Simulation summary

Within transition-state theory on rev-vdW-DF2//r²SCAN+rVV10, the reaction O-SiHMe2* + NH3 → O-SiMe2(NH2)* + H2 (co-reactant's ligand exchange; following O-H* + SiH2Me2 → O-SiHMe2* + H2; the grafted Si is bonded to one O of the surface) on α-cristobalite SiO2(101) with 4.9 single silanols per nm² (1.63 nm² cell) (remark: r2SCAN+rVV10 missed its lab check on barriers) is found to have a lg(r/s⁻¹) per vacant site for reaction from the gas phase at 100 °C and 1 Torr of -8.0, a lg(r/s⁻¹) per vacant site for reaction from the gas phase at 200 °C and 1 Torr of -6.2, a lg(r/s⁻¹) per vacant site for reaction from the gas phase at 300 °C and 1 Torr of -5.1, a lg(r/s⁻¹) per vacant site for reaction from the gas phase at 400 °C and 1 Torr of -4.2, a base-10 logarithm of the forward reaction rate constant (s⁻¹) from the adsorbed complex at 100 °C of -6.8 and a base-10 logarithm of the forward reaction rate constant (s⁻¹) from the adsorbed complex at 200 °C of -3.2. Within transition-state theory on r²SCAN+rVV10, the etch step (*Ge)(*GeH)2Ge• + NF3(g) → (*Ge)(*GeH)2GeF + NF2(g) (the dangling bond taking F from NF3) on H/Ge(110) at a coverage of one H on every top-layer Ge atom (1.36 nm² cell) (remark: this method missed its lab check on barriers; semilocal DFT tends to lower or remove radicals' barriers) is found to have a log10 of the rate of passage through the TS in s⁻¹ per free site from the gas-phase reactant at 1 Torr and 25 °C of 2.7, a log10 of the rate of passage through the TS in s⁻¹ per free site from the gas-phase reactant at 1 Torr and 250 °C of 2.8, a log10 of the rate of passage through the TS in s⁻¹ per free site from the gas-phase reactant at 1 Torr and 600 °C of 3.2, a log10 k (k in s⁻¹, reaction from the adsorbed state, 25 °C) of 10.9 and a log10 k (k in s⁻¹, reaction from the adsorbed state, 250 °C) of 11.7. Within transition-state theory on r²SCAN+rVV10, the etch step (*Si)(*SiH)2Si(CH3) + HF(g) → (*Si)(*SiH)SiF(CH3) + *SiH2 (HF breaking the Si-Si chain bond) on H/Si(110) at a coverage of one H on every top-layer Si atom (1.25 nm² cell) (remark: this method missed its lab check on barriers) is found to have a log10 of the rate of passage through the TS in s⁻¹ per free site from the gas-phase reactant at 1 Torr and 25 °C of -27.4, a log10 of the rate of passage through the TS in s⁻¹ per free site from the gas-phase reactant at 1 Torr and 250 °C of -14.6, a log10 of the rate of passage through the TS in s⁻¹ per free site from the gas-phase reactant at 1 Torr and 600 °C of -7.7, a log10 k (k in s⁻¹, reaction from the adsorbed state, 25 °C) of -21.0 and a log10 k (k in s⁻¹, reaction from the adsorbed state, 250 °C) of -7.2.